a Ge vacancy near the interface of SiO2 on relaxed Si0.25Ge0.75(001), 9.0 Å into the Si0.25Ge0.75 from interface 2, at a site bonded to 3 Ge + 1 Si
functional: HISS
remark: one site in one model; not converged with the cell's size; the same calculation in HSE06 missed its lab check
disproportionation energy U_eff for 2 D^q → D^(q+1) + D^(q−1), q = -3: 0.48 eV

single oxygen vacancy near the interface between (100)-oriented orthorhombic HfO<sub>2</sub> and the amorphous SiO<sub>2</sub> beneath it, site 4.5 Å deep in the orthorhombic HfO<sub>2</sub> layer from interface 1, bound to 3 Hf atoms
functional: r²SCAN
remark: one site in one model; the same calculation in HSE06 missed its lab check
disproportionation energy U_eff for 2 D^q → D^(q+1) + D^(q−1), q = 0: 1.16 eV
disproportionation energy U_eff for 2 D^q → D^(q+1) + D^(q−1), q = -1: -0.23 eV

H_i near the a-Al<sub>2</sub>O<sub>3</sub>/a-Si<sub>3</sub>N<sub>4</sub> interface, host a-Si<sub>3</sub>N<sub>4</sub>, depth from interface 2: 2.4 Å, bonded neighbors: 1 N at q = +1, 1 Si at q = -1
functional: TASK
remark: one site in one model; not converged with the cell's size; its depth differs with its charge; the same calculation in HSE06 missed its lab check
disproportionation energy U_eff for 2 D^q → D^(q+1) + D^(q−1), q = 0: -3.98 eV

O at an interstitial site in amorphous InGaZnO<sub>4</sub> formed by cooling at 270 K/ps, site hosting a peroxo group at defect charge 0, one O having Zn neighbors at 1.94 and 1.98 Å, its partner Zn at 1.93 Å and In at 2.15 Å
functional: DD-PBE0
remark: a learned potential made the glass; not checked against measurements, and a related check on crystals missed; a single hole may be bound too weakly; one site in one model; includes a lasting rearrangement of the glass
effective correlation energy U_eff: -0.35 eV

near-interface V_Al, SiO<sub>2</sub> on the polar faces of Al<sub>0.25</sub>Ga<sub>0.75</sub>N, 3.9 Å deep in Al<sub>0.25</sub>Ga<sub>0.75</sub>N from interface 2, the N-polar (000-1) face of Al<sub>0.25</sub>Ga<sub>0.75</sub>N in contact with SiO<sub>2</sub>, 4-fold N coordinated
functional: TASK
remark: one site in one model; a broken-symmetry spin state; the same calculation in HSE06 missed its lab check
disproportionation energy U_eff for 2 D^q → D^(q+1) + D^(q−1), q = 0: 1.07 eV

interstitial H at the interfaces of Si<sub>3</sub>N<sub>4</sub> on both polar surfaces of GaN, 2.7 Å from interface 1 into the amorphous Si<sub>3</sub>N<sub>4</sub> layer, Ga-polar GaN(0001) in contact with a-Si<sub>3</sub>N<sub>4</sub>, +2 charge state bonded to 1 N, -1 charge state bonded to 1 Si
functional: HSE06
remark: one site in one model; the defect moves or rebonds away from this site; the H stays a proton, with its electrons on the stack's own atoms; its depth differs with its charge; this method missed its lab check
disproportionation energy U_eff for 2 D^q → D^(q+1) + D^(q−1), q = 0: -0.68 eV

Zn_Al defect near the interface between amorphous Al<sub>2</sub>O<sub>3</sub> and the amorphous InGa<sub>3</sub>Zn<sub>2</sub>O<sub>8</sub> beneath it, at a depth of 2.0 Å in amorphous Al<sub>2</sub>O<sub>3</sub> from interface 2, 4-fold coordinated by O
functional: TASK
remark: one site in one model; involves a charge at which the stack's own anions bond to each other; not converged with the cell's size; the same calculation in HSE06 missed its lab check
disproportionation energy U_eff for 2 D^q → D^(q+1) + D^(q−1), q = 0: 0.31 eV

an O vacancy near the interface of amorphous ZrO2 on amorphous SiO2, 5.7 Å into the amorphous ZrO2 from interface 2, at a site bonded to 3 Zr
functional: HSE06
remark: one site in one model; a lower structure may be missing; this method missed its lab check
disproportionation energy U_eff for 2 D^q → D^(q+1) + D^(q−1), q = +1: 0.12 eV

interstitial N near the interface of SiO2 on Si3N4, 5.9 Å into the amorphous Si3N4 from interface 1, bonded to 3 Si at charge +1, bonded to 3 Si at charge -1
functional: r²SCAN
remark: one site in one model; the defect moves or rebonds away from this site; the same calculation in HSE06 missed its lab check
disproportionation energy U_eff for 2 D^q → D^(q+1) + D^(q−1), q = 0: 0.94 eV

N_O defect near the interface between amorphous Al<sub>2</sub>O<sub>3</sub> and the amorphous In<sub>3</sub>GaZn<sub>2</sub>O<sub>8</sub> beneath it, interface 1, depth 2.4 Å into a-In<sub>3</sub>GaZn<sub>2</sub>O<sub>8</sub>, CN(Ga) = 2, CN(Zn) = 1
functional: HISS
remark: one site in one model; includes a wider rearrangement of the stack; not converged with the cell's size; the same calculation in HSE06 missed its lab check
disproportionation energy U_eff for 2 D^q → D^(q+1) + D^(q−1), q = +3: -0.68 eV
disproportionation energy U_eff for 2 D^q → D^(q+1) + D^(q−1), q = +2: 0.73 eV
disproportionation energy U_eff for 2 D^q → D^(q+1) + D^(q−1), q = +1: -0.95 eV
disproportionation energy U_eff for 2 D^q → D^(q+1) + D^(q−1), q = 0: 1.22 eV

H interstitial defect in the vicinity of the orthorhombic HfO<sub>2</sub>(100)/a-Al<sub>2</sub>O<sub>3</sub> interface, at a depth of 6.3 Å inside orthorhombic HfO<sub>2</sub> measured from interface 2, with 1 O bond(s) in the +1 charge state and 2 Hf bond(s) in the -1 charge state
functional: HISS
remark: one site in one model; the H stays a proton, with its electrons on the stack's own atoms; its depth differs with its charge; the same calculation in HSE06 missed its lab check
disproportionation energy U_eff for 2 D^q → D^(q+1) + D^(q−1), q = 0: -3.61 eV

amorphous gallium zinc oxide (2:1 Ga:Zn) with one O replaced by N, in place of an O atom that had two Ga neighbors at 1.83 and 1.84 Å and one Zn neighbor at 2.02 Å
functional: DD-PBE0
remark: a learned potential made the glass; not checked against measurements, and a related check on crystals missed; a single hole may be bound too weakly; one site in one model
effective correlation energy U_eff: 1.30 eV

arsenic on the aluminum site near the interface of Al<sub>2</sub>O<sub>3</sub> on cation-terminated In<sub>0.5</sub>Ga<sub>0.5</sub>As(001), 3.2 Å into the amorphous Al2O3 from interface 1, the upper cation-terminated (001) face of In0.5Ga0.5As against Al2O3, at a site bonded to 4 O
functional: TASK
remark: one site in one model; not converged with the cell's size; the same calculation in HSE06 missed its lab check
disproportionation energy U_eff for 2 D^q → D^(q+1) + D^(q−1), q = +1: -2.49 eV

near-interface Si vacancy at nitrided SiO<sub>2</sub> on the polar faces of 4H-SiC, 6.4 Å into the 4H-SiC from interface 2, the C face, (000-1), of 4H-SiC against nitrided SiO2, at a site bonded to 4 C
functional: HISS
remark: one site in one model; the defect moves or rebonds away from this site; the same calculation in HSE06 missed its lab check
disproportionation energy U_eff for 2 D^q → D^(q+1) + D^(q−1), q = +1: 0.78 eV
disproportionation energy U_eff for 2 D^q → D^(q+1) + D^(q−1), q = 0: -0.35 eV
disproportionation energy U_eff for 2 D^q → D^(q+1) + D^(q−1), q = -1: 0.82 eV

an O vacancy near the interface of amorphous SiO2 on β-Ga2O3(010), 5.8 Å into the amorphous SiO2 from interface 1, at a site bonded to 2 Si
functional: HISS
remark: one site in one model; includes a wider rearrangement of the stack; not converged with the cell's size; the same calculation in HSE06 missed its lab check
disproportionation energy U_eff for 2 D^q → D^(q+1) + D^(q−1), q = +1: -1.18 eV

V_O near the a-La<sub>2</sub>O<sub>3</sub>/a-HfO<sub>2</sub> interface, interface 1, depth 1.2 Å into a-La<sub>2</sub>O<sub>3</sub>, CN(Hf) = 1, CN(La) = 3
functional: TASK
remark: one site in one model; the same calculation in HSE06 missed its lab check
disproportionation energy U_eff for 2 D^q → D^(q+1) + D^(q−1), q = 0: 0.50 eV
disproportionation energy U_eff for 2 D^q → D^(q+1) + D^(q−1), q = -1: 0.28 eV